DFT results

formula; case; theory; remark; jump distance [angstrom]; Δr_max of the glass atoms (initial to final state of the jump) [angstrom]; diffusion barrier of that individual hop from its less stable site, with coarser settings [eV]; activation energy for that single hop out of the deeper well (coarser computational settings) [eV]
compacted SiO2 glass; one Ne atom, one amorphous cell, at its Si8O8 ring bottleneck, nearest atom 1.85 Å from the center in the gas-free matrix, minimum penetrant–matrix distance Ne–O 2.28 Å; r²SCAN+rVV10; the glass is a bond-switching model; 4.7; 0.3; 0.57; 0.85
porous OSG (SiCOH) with CH3/Si = 2/3 (Si27C18O45H54 cell); one H2 molecule, single-cell bottleneck, center-to-nearest-atom distance 1.94 Å in the pristine glass, closest gas–glass approach 2.32 Å between H and H; r²SCAN+rVV10; "the glass is a bond-switching model; one of the path's saddles is unconfirmed, so the barrier may be too low"; 1.0; 0.1; 0.08; 0.08